Computed values

* a free-standing (110) film of 10 cation layers cut from zinc blende (F-43m) ZnO, indexed on a 4.5 × 4.5 × 4.5 Å cell, 2×2 cell, with 3 H2O taken up on each face per 58 Å² cell: r2SCAN+rVV10 (remark: not checked against measurements) surface stress along the cell's 6.43 Å edge (positive if tensile) 2.44 N/m, surface stress perpendicular to the cell's 6.43 Å edge (positive if tensile) -0.17 N/m, magnitude of the shear surface stress along the cell's 6.43 Å edge 0.00 N/m